{"compound": "H interstitial in amorphous In-Al-O (In:Al = 2:1)", "system": "mean over sites", "method": "r²SCAN", "remark": "a learned potential made the glass; not checked against measurements; in r2SCAN it would probably ionise first at some sites", "minimum single-hop migration barrier of H among metal sites, q = -1 [eV]": 0.80}
{"compound": "F diffusion along the Σ11 (113)[1-10] symmetric tilt grain boundary in bcc Mo", "method": "RPBE", "remark": "the same calculation in r2SCAN missed its lab check", "E(substitutional F) − E(most stable F state there) [eV]": 0.60, "energy of interstitial F above the most favourable F configuration there [eV]": 0.00}
{"compound": "reaction Ni(iPr-dad)2(g) + 12 NH3(g) → Ni(s) + 16 HCN(g) + 26 H2(g)", "system": "iPr-dad: 1,4-diisopropyl-1,4-diazabutadiene", "method": "ωB97M(2) with measured sublimation enthalpies", "remark": "the same calculation in ωB97M-V missed its lab check", "change in enthalpy on reaction, ΔH, at 298 K [eV]": 28.48}
{"compound": "HfN", "space_group": "Fm-3m, cubic", "system": "dissolved Be, rich limits set by the pure elements or spontaneous vacancies, ignoring other compounds", "method": "optB86b-vdW on r²SCAN geometries", "remark": "the same calculation in r2SCAN missed its lab check", "Q (V_Hf mechanism, equilibrium, Hf-rich, from the most stable site) [eV]": 5.86, "equilibrium activation energy Q for diffusion via N vacancies in the Hf-rich limit, measured from its lowest-energy site [eV]": 3.73, "equilibrium activation energy Q for diffusion via Hf vacancies in the N-rich limit, measured from its lowest-energy site [eV]": 3.18, "Q (V_N mechanism, equilibrium, N-rich, from the most stable site) [eV]": 7.69}
{"compound": "H/Ge(100)-(2×1) with H-Ge-Ge-H dimers", "system": "etch step (*Ge)Ge(OH)3 + H2O(g) → *GeH + Ge(OH)4(g) (H2O breaking the last Ge-Ge back bond; once the site has reacted with 2 H2O), 1.28 nm² cell", "method": "HSE06-D3(BJ)//r²SCAN+rVV10", "remark": "its k-points omit Γ, so the gap may be too wide; may include the relief of strain in an etched pit", "computed E_g (thin slab with surface states, after the step, any gaseous product desorbed) [eV]": 1.88, "highest occupied eigenvalue of the reacted slab, referenced to the vacuum level, with no gas-phase products present [eV]": -5.14, "E_LUMO of the reacted slab (E_vac = 0, any gas product removed) [eV]": -3.26}
{"compound": "B/P co-doped amorphous silica (3 B and 2 P per 14 Si, Si28B6P4O75 supercell)", "system": "reaction P=O + H2 → P(H)-OH of one molecule with one P=O bond, at one 1.46 Å bond picked as typical, with the attacked P bonded to 4 O, and the double bond's O to 1 P", "method": "r²SCAN+rVV10", "remark": "the glass is a bond-switching model", "ZPE correction to the energy of the reactant complex (relative to the isolated molecule and pristine glass) [eV]": 0.08, "ZPE correction to the TS energy (relative to the gas-phase molecule and the empty glass) [eV]": 0.12, "ZPVE contribution to the reaction energy ΔE_r (w.r.t. the gas-phase reactant and guest-free glass) [eV]": 0.31}
{"compound": "monoclinic HfO2", "system": "W_{Hf}-Si_{Hf} pair, charge +1, C1 symmetry, local vibrational mode: the 2nd highest of 2, mainly a stretch of O-Si", "method": "r²SCAN", "remark": "its lab check passed, but had no case like this", "harmonic vibrational frequency shift on substituting ³⁰Si for the defect's ²⁸Si [cm-1]": -6.9, "Δω_harm (¹⁶O → ¹⁸O at an O site 1.66 Å from the defect Si) [cm-1]": -27.1}
{"compound": "gaseous GeCl2Br2", "system": "name: dibromodichlorogermane", "method": "binary-encounter-Bethe (BEB) theory on G0W0 levels//ωB97X-D3(BJ)", "remark": "not checked against measurements", "electron-impact TICS at 100 eV [Å²]": 16.7, "electron-impact TICS at 200 eV [Å²]": 12.5, "electron-impact TICS at 500 eV [Å²]": 7.04, "electron-impact TICS at 1000 eV [Å²]": 4.19}
{"compound": "α-cristobalite SiO2(101) with 4.9 single silanols per nm²", "system": "band of the bend of OH bonded to Ga and Si (one mode per cell) at the reacting site before the step Ga-O-H* + HfCl4 → Ga-O-HfCl3* + HCl (earlier: GaMe3 binds at O-H and loses Me as CH4, then H2O replaces the grafted group's Me with OH, releasing CH4 (twice)), 1.6 nm² cell", "method": "rev-vdW-DF2", "remark": "not checked against measurements", "IR intensity per cell from the dynamic dipole normal to the surface [km/mol]": 87}
{"compound": "4H-SiC", "system": "V_{Si}-C_{Si} pair, on the hexagonal site of Si and the quasi-cubic site of Si, net spin 2 μB at charge -2 and 1 μB at charge -3", "method": "r²SCAN + one-dimensional multiphonon theory with HSE06 coupling", "remark": "the spin is unsure; such values missed their lab check badly, and real capture can be far faster", "direct nonradiative multiphonon electron capture cross section at T = 300 K, initial charge state -2 [cm²]": 9.8e-21}
{"compound": "zinc-blende InP", "space_group": "F-43m", "system": "P on In's site next to Si on In's site, charge +2, spin 1/2, about Cs symmetry, nucleus: In with 4 P at 2.54 to 2.62 Å, 2.62 Å from the atom with the most spin, mean of 2 alike", "method": "HSE", "remark": "the isotropic part lacks core polarization", "smallest-magnitude principal value of the ¹¹⁵In hyperfine tensor [MHz]": -52.7, "intermediate-magnitude principal value of the ¹¹⁵In hyperfine tensor [MHz]": -54.9, "¹¹⁵In HFC tensor principal value of greatest magnitude [MHz]": -56.6}
{"compound": "a-InGaZnO4", "system": "Zn atom (neighbours O at 1.91, 1.93 and 2.01 Å; nearest metal Zn at 2.90 Å; 2.15 Å from the defect) at an O vacancy with one H 3.5 Å away (charge 0; as H on metal; the missing O was bonded to 1 In, 1 Ga and 2 Zn; the metals nearest to the vacant site are Zn at 1.6 Å, Ga at 2.1 Å, Zn at 2.2 Å, Zn at 2.2 Å and Zn at 3.6 Å)", "method": "LAK on r²SCAN geometries", "remark": "not checked against measurements; a learned potential made the glass; the isotropic part lacks core polarization; this form is never the stable one in HSE06", "⁶⁷Zn isotropic hyperfine parameter A_iso [MHz]": 8.0, "smallest-magnitude principal value of the ⁶⁷Zn hyperfine tensor [MHz]": 4.8, "⁶⁷Zn hyperfine principal value (intermediate in magnitude) [MHz]": 6.1, "largest-magnitude ⁶⁷Zn A-tensor principal component [MHz]": 13.3}
{"compound": "corundum (Al2O3)", "system": "Cu_{i} defect, net spin 1 μB at charge 0 and 0 μB at charge -1, in a metastable form at charge -1", "method": "HSE", "remark": "one charge is never the lowest (negative U); such values missed their lab check", "photoluminescence linewidth at 0 K for recombination of a valence-band hole with the defect in charge state -1 [eV]": 0.61}
{"compound": "interstitial-type O defect near the boundary of non-crystalline Al2O3 on non-crystalline InGa3Zn2O8", "system": "2.2 Å into the amorphous InGa3Zn2O8 from interface 1, bonded to 1 Al + 1 In + 1 Zn at charge +2, bonded to 2 Al + 1 Ga + 1 Zn at charge -2", "method": "HSE", "remark": "one site in one model; a metastable level; includes a wider rearrangement of the stack; the defect moves or rebonds away from this site; not converged with the cell's size; this method missed its lab check", "+1/0 trap level above the valence band edge of amorphous InGa3Zn2O8 [eV]": 1.32, "depth of the (+1/0) defect level below the conduction band edge of amorphous InGa3Zn2O8 [eV]": 1.54, "+1/0 trap level above the valence band edge of amorphous Al2O3 [eV]": 1.08, "depth of the (+1/0) defect level below the conduction band edge of amorphous Al2O3 [eV]": 4.36}
{"compound": "V_In near the In0.5Ga0.5As/InP(001) interface, with the In0.5Ga0.5As pseudomorphic", "system": "6.7 Å into the InP from interface 1, at a site bonded to 4 P, Fermi level at the VBM of In0.5Ga0.5As, against tetragonal In", "method": "r²SCAN", "remark": "one site in one model; the defect moves or rebonds away from this site; not checked against measurements", "defect formation energy E_f for q = +3 [eV]": 4.04, "defect formation energy E_f for q = +1 [eV]": 3.28, "defect formation energy E_f for q = 0 [eV]": 3.85}
{"compound": "a Ga vacancy near the interface of pseudomorphic Al0.5Ga0.5N on GaN(0001)", "system": "6.0 Å into the Al0.5Ga0.5N from interface 2, the N face, (000-1), of GaN against Al0.5Ga0.5N, at a site bonded to 4 N", "method": "HSE", "remark": "one site in one model; one charge is only metastable; the defect moves or rebonds away from this site; not converged with the cell's size; this method missed its lab check", "Franck-Condon shift in the final state of the +4 → +3 charge transition [eV]": 0.77, "mass-weighted structural difference between the equilibrium geometries in charge states +4 and +3 [amu^½ Å]": 1.8}